transition-state theory on r2SCAN+rVV10 gives the reaction Ru(CO)3(dmbd·H)* + H2 → RuH(CO)3* + dmbd·H2 on methylated amorphous SiO2 (a model of SiOCH), with 2.8 Si-CH3 and 1.4 OH per nm², carrying the product of O-H* + Ru(dmbd)(CO)3 → O-Ru(CO)3(dmbd·H)* (1.45 nm² cell, gas at 10 Pa) (remark: not checked against measurements; one patch of a glass that a learned potential made; the slab may have a lower form) an Arrhenius-form activation energy for release of the gaseous product from the surface at 250 °C of 0.71 eV, a lg(A/s⁻¹), desorption of the gaseous product, T = 250 °C of 17.3 and a common logarithm of k_des in s⁻¹ for the volatile product at 250 °C of 10.4.